DFT results

r2SCAN run on NiCu5 in Cm, No. 8 finished: calculated band gap = 0.00 eV
r2SCAN run on Rb3Np(PO4)2 in C2/m finished: nearest neighbours (P–O) = 1.52 Å, nearest neighbours (Np–O) = 2.37 Å, nearest neighbours (Rb–O) = 2.77 Å
r2SCAN run on MgPdAs in P4/nmm, No. 129 (remark: metallic, and in good metals electrons carry most of the heat) finished: bulk over shear modulus = 3.02, longitudinal sound speed = 4.49 km/s, transverse sound speed = 2.15 km/s, mean sound speed = 2.42 km/s, Debye temperature = 276 K, minimum lattice thermal conductivity = 0.72 W/(m K)
r2SCAN run on BaIr(PO4)2 in C2/m, No. 12 finished: mean Bader basin volume (Ba) = 25.0 Å³, mean Bader basin volume (Ir) = 12.0 Å³, mean Bader basin volume (P) = 2.9 Å³, mean Bader basin volume (O) = 14.9 Å³
r2SCAN run on NaVSe2 in R-3m finished: colour CIELAB (L*) = 60, colour CIELAB (a*) = 0.00, colour CIELAB (b*) = -2, colour CIELAB (C*) = 2
r2SCAN run on Ba3Mg7Zn2 in R-3m finished: electrons per atom (filled shells, Ba 5p) = 6.0, band centre from the Fermi level (filled shells, Ba 5p) = -14.11 eV, electrons per atom (filled shells, Zn 3d) = 10, band centre from the Fermi level (filled shells, Zn 3d) = -7.45 eV
r2SCAN run on ScV6Ga6 in Immm, No. 71 finished: plasma frequency = 2.49 eV, rms Fermi velocity = 2.63 ×10⁵ m/s, resistivity times mean free path = 22.3 ×10⁻¹⁶ Ω m², lowest plasma frequency = 2.04 eV, highest plasma frequency = 2.89 eV, resistivity times mean free path along best axis = 17.2 ×10⁻¹⁶ Ω m²
r2SCAN + spin-orbit coupling run on PbScO2F in P4mm finished: valence spin splitting = 11 meV, conduction spin splitting = 100 meV, conduction spin splitting coefficient α = 0.94 eV Å
r2SCAN run on Ti3NbFe in C2/m finished: site moments (Fe) = -1.22 μB
r2SCAN run on Fe2IrPt in Cmmm, No. 65 finished: energy of formation = -0.26 eV/atom
r2SCAN+U run on SrMoO3 in Ibam finished: volume = 12.9 Å³/atom
r2SCAN run on Ir4InSn6 in I-42m, No. 121 finished: calculated band gap = 0.00 eV
r2SCAN run on Pd6Cu2Ge in C2/m, No. 12 finished: permittivity at 633 nm (ε1) = -13, permittivity at 633 nm (ε2) = 20
r2SCAN run on Na4CuPd3O8 in C2/m, No. 12 finished: net moment = 0.00 μB/atom
r2SCAN+U run on Co3OF5 in Cm, No. 8 finished: nearest neighbours (Co–O) = 1.73 Å, nearest neighbours (Co–F) = 1.97 Å
r2SCAN+rVV10 shifted to the HSE06 gap run on RbTl4Br2Cl3 in Immm, No. 71 finished: onset of direct absorption at 1 per μm = 3.35 eV, calculated onset above band gap = 0.04 eV, onset of direct absorption at 10 per μm = 3.95 eV, direct absorption at 589 nm = 0.00 per μm, efficiency of an ideal solar cell 0.5 μm thick by direct absorption = 2.0 %